First-principles data

According to DFT (LDA), wurtzite-type GaN with zinc substituted on 8.33% and hafnium on 8.33% of the cation sites ((0001) film, -2% biaxial strain, one Ga₄₀Zn₄Hf₄N₄₈ SQS) (remark: not checked against measurements) has an ε11^S (static, ⊥ c) of 9.94 and an ε33^S (static) of 11.81.
At the DFT-HSE06 level, wurtzite GaN doped with 33.3% Dy on the cation sites (zero pressure, one Ga₃₂Dy₁₆N₄₈ SQS) (remark: not checked against measurements) shows an ε11^S (static, ⊥ c) of 11.02 and an ε33^S (static) of 14.13.